Calculated properties

We ran MS2 on RhCu2Al2 in P3m1, No. 156 and found that its computed VBM–CBM gap is 0.00 eV.
We ran optPBE-vdW on Ge3Si11 in R3m, No. 160 and found that its computed VBM–CBM gap is 0.63 eV.
We ran DD-PBE0 on RbScTe2 in P63/mmc and found that its computed VBM–CBM gap is 1.57 eV.
We ran GAM on TaNbC2 in Pmmn, No. 59 and found that its computed VBM–CBM gap is 0.00 eV.
We ran hybrid DFT (HSE06) on zinc hexafluorostannate in R-3, No. 148 and found that its computed VBM–CBM gap is 6.36 eV.
When SiC in P-6m2 (at 2 GPa) is calculated with hybrid DFT (HSE06), the computed VBM–CBM gap is 2.36 eV. Experiment gives SiC (2H) at ambient pressure a band gap of 3.33 eV (low temperature).
We ran B3LYP on chalcopyrite ZnSnP2 in I-42d (+2% biaxial strain in the (001) plane) and found that its computed VBM–CBM gap is 1.77 eV. Measurements on ZnSnP2 (chalcopyrite, I-42d) find a band gap of 1.45 eV (300 K, direct, undoped).
When AgBiF4 in I41/amd (+2.4% biaxial strain in the (001) plane) is calculated with hybrid DFT (HSE06), the computed VBM–CBM gap is 5.07 eV.
We ran DFT-PBEsol on B2NAs in P-4m2, No. 115 (at a pressure of 5 GPa) and found that its computed VBM–CBM gap is 0.00 eV.
We ran HISS on MgLaSn in I4/mmm and found that its computed VBM–CBM gap is 0.00 eV.
We ran optB88-vdW on LiS8 in P-1, No. 2 and found that its computed VBM–CBM gap is 0.00 eV.
We ran sX-LDA on Be5Se2Te3 in I-4m2 (at 6 GPa) and found that its computed VBM–CBM gap is 2.01 eV.
We ran DFT (LDA) on bismuth oxyselenide in I4/mmm, No. 139 (-1% uniaxial deformation along [100]) and found that its computed VBM–CBM gap is 0.32 eV.
When VAu3 in P4/mmm, No. 123 is calculated with r²SCAN+rVV10 (remark: not the ground state; doubtful), the computed VBM–CBM gap is 0.00 eV.
We ran mBEEF on MoW2Ru9 in P-3m1, No. 164 and found that its computed VBM–CBM gap is 0.00 eV.
We ran hybrid DFT (HSE06) on Zr3AgZn2 in P4/mmm (+0.8% biaxial strain in the (001) plane) and found that its computed VBM–CBM gap is 0.00 eV.
When BeInAlSe4 in I-4 is calculated with rVV10, the computed VBM–CBM gap is 1.52 eV.
We ran B1WC on SrMgZn2F8 in Cmmm, No. 65 ((001) in-plane biaxial strain of +2.4%, no out-of-plane cell relaxation) and found that its computed VBM–CBM gap is 6.60 eV.
When TiZr3SSe7 in P3m1, No. 156 is calculated with HISS+SOC, the computed VBM–CBM gap is 0.84 eV.
We ran hybrid DFT (HSE06) on Y2In2GaN5 in R-3m (-0.75% biaxial strain in the (10-10) plane) and found that its computed VBM–CBM gap is 2.39 eV.
We ran RS-DDH on B2NP in P-4m2 (+1.5% biaxial strain in the (110) plane) and found that its computed VBM–CBM gap is 1.94 eV.
We ran DFT (LDA) on AgTlTe in Pnma, No. 62 and found that its computed VBM–CBM gap is 0.49 eV.
We ran r²SCAN+D3(BJ) on CsK4H5 in C2/m, No. 12 and found that its computed VBM–CBM gap is 3.29 eV.
When ScIn2AlN4 in Cmmm, No. 65 is calculated with RS-DDH, the computed VBM–CBM gap is 1.98 eV.